Task: estimate the DFT (PBEsol) result for Cr2SbTe6(11-20) in P-31m, trigonal (d_slab = 10.5 Å) (remark: not the ground state).
Answer: surface energy per unit area 0.5 J m⁻²

Task: estimate the r2SCAN meta-GGA result for Ba2Pt3(110) in Cmce, orthorhombic (d_slab = 7.3 Å).
Answer: surface energy per unit area 0.9 J m⁻²

Q: What does CHGNet 0.3.0 (machine-learned potential) give for PtAg(110) in P4/nmm, tetragonal (d_slab = 7.9 Å)?
A: The surface energy per unit area is 0.8 J m⁻².

Task: estimate the HISS result for ZrPtSi2(001) in Cmcm, orthorhombic (d_slab = 3.9 Å) (remark: doubtful: it includes the strain energy of another functional's geometry).
Answer: surface energy per unit area 1.8 J m⁻²

Task: estimate the EAM (force field) result for Fe2PtPd(110) in P4/mmm, tetragonal (d_slab = 3.8 Å).
Answer: surface energy per unit area 2.2 J m⁻²

Q: What does HSE06 hybrid DFT give for TiNb4Mo5(110) in P4/mmm, tetragonal (d_slab = 9.0 Å) (remark: doubtful: it includes the strain energy of another functional's geometry)?
A: The surface energy per unit area is 2.7 J m⁻².

Task: estimate the MACE-MPA-0 (machine-learned potential) result for NiCu5Al6(010) in Cmmm, orthorhombic (d_slab = 18.5 Å).
Answer: surface energy per unit area 0.9 J m⁻²

Q: What does DFT (PBEsol) give for the (100) surface of PdCuGa in I4mm (6.2 Å film)?
A: The surface energy per unit area is 1.5 J m⁻².

Task: estimate the r2SCAN meta-GGA result for Mo2Co3Si4(100) in Imm2, orthorhombic (d_slab = 7.7 Å).
Answer: surface energy per unit area 2.2 J m⁻²

Q: What does r2SCAN meta-GGA give for RbAlPH(11-20) in P63mc, hexagonal (d_slab = 9.9 Å)?
A: The surface energy per unit area is 0.5 J m⁻².

Q: What does DFT (PBEsol) give for TiTaMo3(010) in Fmm2, orthorhombic (d_slab = 9.1 Å)?
A: The surface energy per unit area is 2.7 J m⁻².

Task: estimate the HISS result for CsCrSe2(11-20) in R-3m, rhombohedral (d_slab = 7.7 Å) (remark: doubtful: it includes the strain energy of another functional's geometry).
Answer: surface energy per unit area 0.4 J m⁻²

Task: estimate the SevenNet-0 (machine-learned potential) result for Ag2V3S6Te(10-10) in P-62m, hexagonal (d_slab = 14.1 Å).
Answer: surface energy per unit area 0.7 J m⁻²

Q: What does HSE06 hybrid DFT give for CrRu2Zn(110) in P4/mmm, tetragonal (d_slab = 8.1 Å) (remark: doubtful: it includes the strain energy of another functional's geometry)?
A: The surface energy per unit area is 2.8 J m⁻².

Q: What does MS-PBEl give for hexagonal yttrium disilicide(10-11) (d_slab = 7.8 Å) (remark: doubtful: it includes the strain energy of another functional's geometry)?
A: The surface energy per unit area is 0.5 J m⁻².

Q: What does HISS give for ordered InP0.5Sb0.5(110) in I-42d, tetragonal (d_slab = 8.8 Å) (remark: doubtful: it includes the strain energy of another functional's geometry)?
A: The surface energy per unit area is 0.6 J m⁻².